DFT results

When interstitial Al in HfZrO4 (space group P21) (an ordered alloy, in the growth that favours it most, with chemical potentials relative to the elements of -0.49 eV for Al) is calculated with r²SCAN with HSE06 band edges (remark: a lower state may be missing; not checked against measurements), the formation energy E_f of the defect with charge +3 for a Fermi level at the top of the valence band is -8.27 eV, the formation energy E_f of the defect with charge +1 for a Fermi level at the top of the valence band is 0.66 eV, the formation energy E_f of the defect with charge 0 for a Fermi level at the top of the valence band is 5.37 eV, the formation energy E_f of the defect with charge -1 for a Fermi level at the top of the valence band is 10.29 eV and the midgap formation energy is 0.29 eV.
When thermal ALD growth of Al₃Sc (Sc(acac)3 → Al(CH₃)₂Cl → H₂) on Al₃Sc(111) with Al/Sc termination (doses: 10 Pa for 2 s then 100 Pa for 10 s then 100 Pa for 10 s, with 5 s purges, acac: acetylacetonate) is calculated with a mean-field microkinetic model on rev-vdW-DF2 (worse than guessing on published processes) (remark: this model missed its lab check; the model has no sink for the precursor's carbon, so any that stays limits growth; saturation is unsure, as dense layers rebuild the surface; no growth of Al3Sc, with solid Sc2O3 favoured; that may be false, as this functional puts deposition too far uphill; the co-reactant alone keeps depositing its own metal; not yet steady), the net Al GPC at 400 °C is -0.24 atoms/nm² and the net Sc GPC at 400 °C is -0.079 atoms/nm².
When the dissociative attachment of a free electron to PtCl₃ (gas phase, products PtCl₂⁻ and Cl) is calculated with r²SCAN-D4//ωB97X-D3(BJ) (remark: not checked against measurements), the reaction threshold energy from thermochemistry at 0 K is -1.23 eV.
When a rutile cell of 8 TiO₂ formula units in which 1 Al and 1 Ta occupy Ti sites (SnO₂-clamped (110) epitaxial film, most stable arrangement identified, space group Cm, ideal rutile axis convention with a ≤ b) is calculated with LDA (remark: the same calculation in r2SCAN+rVV10 missed its lab check; functionals give different space groups; for one orientation of the dopants; the cell is polar, so this may be a frozen ferroelectric's response; r2SCAN+rVV10 missed a lab check of how strain shifts anatase's soft mode; undoped rutile TiO2 comes out much too soft), the ω_soft (E ∥ a) is 49 1/cm, the frequency of the soft mode polarized along b is 49 1/cm, the wavenumber of the soft transverse optical phonon polarised along c is 132 1/cm, the fraction of the a-axis ionic permittivity due to the soft mode is 0.15, the fractional soft-mode contribution to ε_ion along b is 0.15 and the soft-mode share of the c-axis lattice permittivity is 0.45.